Computed values

r²SCAN with HSE06 band edges gives a cadmium vacancy in Ca$_{9}$CdO$_{10}$ (space group C2/m) (in the growth that favours it most) (remark: further charges may be stable) an E$_{form}$ (E$_{F}$ at midgap) of 0.83 eV.

r²SCAN with HSE06 band edges gives calcium-site lithium in Ca$_{3}$O$_{6}$W (space group R-3) an unpaired electron count at charge +1 of 0.00, an unpaired electron count at charge 0 of 1 and an unpaired electron count at charge -1 of 0.00.

r2SCAN gives the (101) surface plane of MnS$_{4}$ScZn (space group Imma) (outermost layer a half-occupied layer of S, subsurface Zn and, on the other side, outermost layer a half-occupied layer of S, subsurface Mn$_{2}$Sc) a surface energy averaged over both terminations of 0.81 J/m² and an isotropic part of the mean tensile surface stress of 0.9 N/m.

r²SCAN with HSE06 band edges gives magnesium-site lithium in beta-MgMoO$_{4}$ (space group C2/m) (site 4g at 0 0.18 0) a ZPL (e⁻ capture at q = 0) of 3.82 eV, an E$_{rel}$ (e⁻ capture at q = 0) of 1.49 eV, an average phonon energy for electron capture in charge state 0 of 57 meV, a S (Huang–Rhys, lower bound) for e⁻ capture at q = 0 of 26.3, a classical electron capture barrier for charge state 0 of 0.91 eV and a photoluminescence peak energy for radiative recombination of a conduction-band electron with the defect in charge state 0 of 2.33 eV.

r²SCAN+U gives the (010) surface plane of Ba$_{2}$CrO$_{4}$ (space group P2$_{1}$/c) (outermost layer a half-occupied layer of Ba$_{2}$O$_{2}$, subsurface Ba, pattern: 1 of 2 that end so) a specific surface energy of 0.71 J/m².

r2SCAN predicts that the (101) surface plane of AgFSrTe (space group P4/nmm) (outermost layer Te, subsurface AgF, from the bulk band edges) has an E$_{vac}$ − E$_{CBM}$ of 3.32 eV.

r²SCAN with HSE06 band edges gives a hafnium interstitial in OI-HfO$_{2}$ (remark: further charges may be stable) a (0/1+) donor level above the valence band of 4.38 eV and a (0/1+) donor level below the conduction band of 1.59 eV.

r²SCAN with HSE06 band edges gives In on Cd's site in Cd2Si2AsP3 (space group C2) (in the growth that favours it most) a ΔE$_{f}$(q = +1) with the Fermi energy at the VBM of -0.63 eV, a ΔE$_{f}$(q = 0) with the Fermi energy at the VBM of 1.25 eV and a ΔE$_{f}$(q = -1) with the Fermi energy at the VBM of 3.59 eV.

HSE06 gives Al on La's site next to a vacancy of La in hexagonal La2O3 (space group P-3m1) (remark: Al_La–v_La can rearrange into a lower defect; shallow levels aren't counted) a lowest charge at which the defect is stable of -3 e.

HSE06 predicts that AcHAt2 (space group R3m) has a calculated monolayer energy gap of 4.12 eV.

r2SCAN predicts that the (100) surface of Ho2Cu2In (space group P4/mbm) (ending in Ho over Cu) has an out-of-plane displacement of outer holmium atoms (positive away from the slab centre) of -0.16 Å.

HSE06 predicts that the vacancy–hydrogen complex ($\mathrm{V_{O}}$–$\mathrm{H_{i}}$) in low quartz (O$_{2}$Si) has a pairing energy (energy released on pairing) for ($\mathrm{V_{O}}$–$\mathrm{H_{i}}$) (q = +1) formed from $\mathrm{V_{O}}$ (q = 0) + $\mathrm{H_{i}}$ (q = +1) of 0.82 eV and a pairing energy (energy released on pairing) for ($\mathrm{V_{O}}$–$\mathrm{H_{i}}$) (q = -1) formed from $\mathrm{V_{O}}$ (q = 0) + $\mathrm{H_{i}}$ (q = -1) of 0.70 eV.

r²SCAN with HSE06 band edges gives Sb on Ta's site in B-Ta2O5 (space group C2/c) (remark: Its formation energy is below zero at every Fermi level, so either the crystal takes up this defect in bulk, or a competing phase that would limit it isn't listed) an emission linewidth at 300 K for hole capture by the -2 charge state of 0.67 eV.

r2SCAN gives a neutral yttrium vacancy in C14 Ru$_{2}$Y (Y-rich) an energy of formation of 3.46 eV.

r2SCAN gives the (211) surface plane of N$_{4}$Ta$_{3}$Ti (space group Pm-3m) (outermost layer Ta$_{2}$N$_{2}$, subsurface TiTaN$_{2}$) a work function of 4.40 eV.

r²SCAN+rVV10 with HSE06 band edges predicts that a gallium vacancy in GaS$_{3}$Y (space group Ama2) (remark: further charges may be stable) has a (3−/2−) triple acceptor level above the valence band of 2.06 eV and a (3−/2−) triple acceptor level below the conduction band of 0.78 eV.